Simulation summary

[r²SCAN+rVV10] slab model of the orthorhombic Pca21 HfO₂ (011) surface (free-standing, 8 cation layers), polar c axis, 3 O adsorbed as peroxide per 37 Å² cell on each surface (remark: not checked against measurements; includes the effect of the field from its faces' net charge): excess stress per face along the cell's 5.22 Å edge (positive if tensile) = -2.49 N/m, excess stress per face perpendicular to the cell's 5.22 Å edge (positive if tensile) = -0.09 N/m, magnitude of the shear excess stress per face along the cell's 5.22 Å edge = 0.71 N/m
[HISS] beta-Si₃N₄, Os replacing Si, M_tot = 2 μ_B at q = -4, M_tot = 1 μ_B at q = -5, metastable state at q = -5 (remark: one charge is never the lowest (negative U); the spin is unsure; an unsure charge correction; such values missed their lab check): vertical photoionization energy (electron release from charge -5) = 1.59 eV, vertical emission energy if radiative (hole capture at charge -5) = 5.04 eV
[rev-vdW-DF2 on r²SCAN+rVV10 geometries] amorphous SiO2, one triplet O2 molecule, at one cell's lowest site, centred 3.18 Å from the nearest atom of the undisturbed glass, closest contact O to O 3.11 Å (remark: not checked against measurements; a learned potential made the glass; the search can miss sites where the gas takes an electron or reacts): solution energy (from the free gas, negative if bound) = -0.28 eV
[ωB97M-V//PBE0-D3(BJ)] gas-phase reaction Al(CH3CH(CH2)CH3)2Br → Al(CH3CH(CH2)CH3)(CH3)Br + CH3CHCH2 (remark: not checked against measurements): reaction enthalpy at 298 K = 80.4 kJ/mol
[RPBE//rev-vdW-DF2] reaction SiI* + H* → HI* + Si* on Si-terminated TiSi(210) (axes b < c < a) (remark: the saddle is only one stage's, and another may be higher; DFT didn't follow the whole path): activation barrier from the separately adsorbed reactants = 1.64 eV
[ωB97M-V//ωB97X-D3(BJ)] loss of H⁻ from gaseous C₂H₃⁻ to give CH₂C, parent molecule: vinyl radical (remark: not checked against measurements): dissociation energy at 0 K = 3.18 eV
[optB88-vdW//rev-vdW-DF2] CH₃ adlayer on the Hf/N-terminated HfN(100) surface, surface cell area 1.03 nm² (remark: not checked against measurements): mean adsorption energy per adsorbate (negative if bound) (9.7 per nm²) = -2.15 eV, mean adsorption energy per adsorbate (negative if bound) (10.7 per nm²) = -1.93 eV
[HSE06 on r²SCAN geometries] an extra Cu atom in amorphous La2Si2O7, Fermi level at mid-gap (remark: not checked against measurements; a learned potential made the glass): most stable charge state = 1 e
[TASK] tin on the indium site with added hydrogen near the interface of a-HfO₂ on a-In₂O₃, at a depth of 3.0 Å in amorphous In₂O₃ from interface 1 (remark: one site in one model; shallow levels aren't counted; includes a wider rearrangement of the stack): stable charge with the Fermi level at the VBM of amorphous In2O3 = 4 e, stable charge with the Fermi level at the CBM of amorphous In2O3 = 2 e
[transition-state theory on HSE06-D3(BJ)//r²SCAN+rVV10] amorphous Al2O3 with 7.2 OH per nm², reaction Mo(CO)6 → Mo(CO)5* + CO at a full inhibitor layer of CF3COOH (bound by CF3COOH + OH* → C2O2F3* + H2O; 3.6 per nm²), less one molecule per cell,, 1.11 nm² cell, gas at 10 Pa (remark: not checked against measurements; one patch of a glass that a learned potential made; the slab has a lower form; with estimated vibrations): log10 of the net rate per site in s⁻¹, ignoring competing reactions (150 °C) = -9.0, log10 of the net rate per site in s⁻¹, ignoring competing reactions (250 °C) = -7.2, log10 of the net rate per site in s⁻¹, ignoring competing reactions (350 °C) = -6.0
[RPBE//rev-vdW-DF2] dissociation of adsorbed SiCl₃CH₃ into adsorbed SiCl₂CH₃ and Cl on Cu(111) (remark: the reactant is unbound in this method, so this means little): activation barrier from the adsorbed reactant = 1.38 eV
[r²SCAN + one-dimensional multiphonon theory with HSE06 coupling] 4H-SiC (space group No. 186), Au replacing Si, at a hexagonal (h) Si lattice site, total spin moment 3 μB in the 0 charge state and 2 μB in the -1 charge state (remark: other routes probably dominate; such values missed their lab check badly, and real capture can be far faster): direct multiphonon capture cross-section at 300 K (hole capture at charge -1) = 2.2e-22 cm²